Simulation summary

With r2SCAN, we obtain for V$_\text{B}^{0}$ (site 1 of 2) in Ga$_2$BP$_3$ in P3m1 (48-atom supercell) an average outward displacement of the defect's nearest neighbors of -0.002 Å and a maximum host-atom displacement of 0.576 Å.
Calculations on V$_\text{N}^{0}$ (next to 3 Mo and 3 Ti) in MoTi$_2$HfN$_4$ in P$\bar{3}$m1 (32-atom supercell) with r2SCAN yield an average outward displacement of the defect's nearest neighbors of 0.059 Å and a maximum host-atom displacement of 0.088 Å.
Calculations on a neutral Zn vacancy in Cd2HgZnS4 in P1 (32-atom cell) with r2SCAN yield an average outward displacement of the defect's nearest neighbors of 0.019 Å and a maximum host-atom displacement of 0.124 Å.
With r2SCAN, we obtain for a neutral Si-on-Cu antisite in Cu2MnSiS4 in Pmn21 (32-atom cell) an average outward displacement of the defect's nearest neighbors of 0.026 Å and a maximum host-atom displacement of 0.242 Å.
Calculations on Sn$_\text{Cu}^{0}$ (site 1 of 4) in Sn$_2$Cu$_4$AgPd in Pm (32-atom supercell) with r2SCAN yield an average outward displacement of the defect's nearest neighbors of 0.111 Å and a maximum host-atom displacement of 0.324 Å.
Calculations on a neutral Te-on-Cd antisite (site 2 of 4) in Cd4Zn3S5Te2 in R3m (42-atom cell) with r2SCAN yield an average outward displacement of the defect's nearest neighbors of 0.186 Å and a maximum host-atom displacement of 0.445 Å.
Calculations on V$_\text{Nb}^{0}$ in Zn$_3$Au$_2$Nb in P4/mmm (24-atom supercell) with r2SCAN yield an average outward displacement of the defect's nearest neighbors of -0.081 Å and a maximum host-atom displacement of 0.182 Å.
With r2SCAN, we obtain for V$_\text{Ga}^{0}$ (site 3 of 3) in Ga$_6$Cu$_6$Zr in C2/m (26-atom supercell) (remark: doubtful: the result may have an error that comes from the set-up or the analysis) an average outward displacement of the defect's nearest neighbors of -0.030 Å.
Calculations on a neutral In vacancy (site 3 of 5) in In5GaSe4S2 in P3m1 (36-atom cell) with r2SCAN+D3(BJ) yield an average outward displacement of the defect's nearest neighbors of -0.779 Å and a maximum host-atom displacement of 1.365 Å.
Calculations on Mg$_\text{Pt}^{0}$ in Al$_2$Pt$_3$Mg$_3$ in P6$_3$/mcm (32-atom supercell) with r2SCAN yield an average outward displacement of the defect's nearest neighbors of 0.086 Å and a maximum host-atom displacement of 0.219 Å.
With r2SCAN, we obtain for a neutral Ta vacancy (next to 1 Nb and 7 W) in Ta3NbW8 in P3m1 (36-atom cell) an average outward displacement of the defect's nearest neighbors of -0.064 Å and a maximum host-atom displacement of 0.127 Å.
Calculations on P$_\text{Ge}^{0}$ in tetragonal GeP in I4mm (32-atom supercell) with r2SCAN yield an average outward displacement of the defect's nearest neighbors of -0.049 Å and a maximum host-atom displacement of 0.152 Å.
With r2SCAN, we obtain for a neutral Ir vacancy (site 3 of 3) in TiIr5 in Cmmm (36-atom cell) an average outward displacement of the defect's nearest neighbors of -0.032 Å and a maximum host-atom displacement of 0.080 Å.
Calculations on a neutral Cd vacancy in a sheet of CdZn2Se3 (36-atom cell) with r2SCAN (remark: doubtful: the result may have an error that comes from the set-up or the analysis) yield an average outward displacement of the defect's nearest neighbors of -0.172 Å.
Calculations on Ru$_\text{Zn}^{0}$ in Zn$_4$Cu$_3$Ru in P4/mmm (32-atom supercell) with r2SCAN yield an average outward displacement of the defect's nearest neighbors of 0.000 Å and a maximum host-atom displacement of 0.127 Å.
Calculations on V$_\text{In}^{0}$ (site 1 of 4) in ordered InSe$_{0.5}$S$_{0.5}$ in Imm2 (32-atom supercell) with r2SCAN+D3(BJ) yield an average outward displacement of the defect's nearest neighbors of -0.346 Å and a maximum host-atom displacement of 1.576 Å.
With r2SCAN, we obtain for V$_\text{Y}^{0}$ in Sn$_2$Y$_2$La$_2$O in I4/mmm (35-atom supercell) an average outward displacement of the defect's nearest neighbors of 0.211 Å and a maximum host-atom displacement of 0.330 Å.
Calculations on V$_\text{Co}^{0}$ in Ga$_5$Co in I4/mcm (24-atom supercell) with r2SCAN yield an average outward displacement of the defect's nearest neighbors of -0.001 Å and a maximum host-atom displacement of 0.141 Å.
With r2SCAN, we obtain for V$_\text{W}^{0}$ (site 2 of 3) in ordered TaW$_{2.5}$Mo$_{0.5}$ in Pbam (32-atom supercell) an average outward displacement of the defect's nearest neighbors of -0.025 Å and a maximum host-atom displacement of 0.032 Å.
With r2SCAN, we obtain for Ga$_\text{Ir}^{0}$ (8-fold site) in Ga$_2$Ir$_3$La$_3$ in P2$_1$/m (32-atom supercell) an average outward displacement of the defect's nearest neighbors of 0.077 Å and a maximum host-atom displacement of 0.168 Å.
Calculations on a neutral Te vacancy (next to 1 Cd, 2 Hg and 1 Zn) in CdHg3Zn4Te8 in Pmm2 (32-atom cell) with r2SCAN yield an average outward displacement of the defect's nearest neighbors of -0.393 Å and a maximum host-atom displacement of 0.925 Å.
Calculations on a neutral Sc vacancy in MgSc2Br6 in C2/m (27-atom cell) with r2SCAN+D3(BJ) yield an average outward displacement of the defect's nearest neighbors of 0.003 Å and a maximum host-atom displacement of 0.193 Å.
With r2SCAN, we obtain for V$_\text{Co}^{0}$ (next to 6 Co and 6 Ir) in Co$_5$Ir$_3$ in I4/mmm (32-atom supercell) an average outward displacement of the defect's nearest neighbors of -0.012 Å and a maximum host-atom displacement of 0.049 Å.
With r2SCAN, we obtain for Ga$_\text{Zn}^{0}$ in Al$_6$Ga$_3$Zn$_2$ in R$\bar{3}$m (44-atom supercell) (remark: doubtful: the cell, or its vacuum, may be too small for this result) an average outward displacement of the defect's nearest neighbors of 0.015 Å.